According to PBEsol, Sc8Te3Se9 (C2) has a ΔE_mix vs. Fddd Sc₂Te₃ and Fddd Sc₂Se₃ of 14.78 meV per atom.